Computed values

r²SCAN on HSE06 geometries run on HfZrO₄ (HZO) (Pc), Zr vacancy defect (VZr), polar orthorhombic phase, Hf and Zr in alternate (001) planes, charge -1, spin 1/2, about C1 symmetry, nucleus: Hf with 7 O at 2.02 to 2.39 Å, 2.39 Å from the atom with the most spin (remark: the state is in doubt; the isotropic part lacks core polarization) finished: isotropic ¹⁷⁷Hf hyperfine coupling a = -4.79 MHz, axial ¹⁷⁷Hf hyperfine coupling b (A∥ = a + 2b) = 1.11 MHz
DFT-HSE06 run on monoclinic hafnia, Fe interstitial (Feᵢ), charge +3, spin 3/2, about Ci symmetry, nucleus: Hf with 7 O at 2.04 to 2.29 Å, 3.8 Å from the atom with the most spin, mean of 2 alike (remark: hardly checked against measurements for such a metal; the isotropic part lacks core polarization) finished: isotropic ¹⁷⁷Hf hyperfine coupling a = 1.18 MHz, axial ¹⁷⁷Hf hyperfine coupling b (A∥ = a + 2b) = 0.14 MHz
DFT-HSE06 run on HfSiO₄ (hafnium silicate) (I4₁/amd), Si vacancy defect (VSi), charge -1, spin 1/2, about C1 symmetry, nucleus: Hf with 8 O at 1.97 to 2.40 Å, 3.2 Å from the atom with the most spin (remark: the isotropic part lacks core polarization) finished: isotropic ¹⁷⁷Hf hyperfine coupling a = -5.29 MHz, axial ¹⁷⁷Hf hyperfine coupling b (A∥ = a + 2b) = -0.21 MHz